Computed values

Q: What does ωB97M-V/SMD//B3LYP-D4 give for the B-O bond-breaking step in the etching of borosilicate glass by aqueous HF + H3O⁺ (cluster model B(OH)2-OSi(OH)3) (3 further explicit waters, etchant at 1 mol/L, its parts already together, associative path) (remark: this method missed its lab check)?
A: The gas-phase electronic contribution to the activation free energy at 25 °C is -56.2 kJ/mol, the continuum solvation correction ΔΔG_solv to the free-energy barrier at 25 °C is 36.1 kJ/mol, the zero-point correction to the Gibbs free energy barrier at 25 °C is 9.2 kJ/mol, the thermal correction to ΔH‡ at 25 °C (ZPE not included) is -1.5 kJ/mol and the −TΔ‡S (25 °C) is 59.0 kJ/mol.